Formula, Symmetry, Case, Functional, Isomer shift (IS) at the Ru site relative to Ru metal [mm/s], Nuclear quadrupole coupling constant of ruthenium [mm/s], Electric field gradient Vzz at Ru [×10²¹ V/m²], Asymmetry parameter η of the Ru EFG tensor
FeRu₂Zr₃, P4/mmm, 99Ru Mössbauer parameters, r2SCAN, -0.03, 0.04, 0.49, 0.00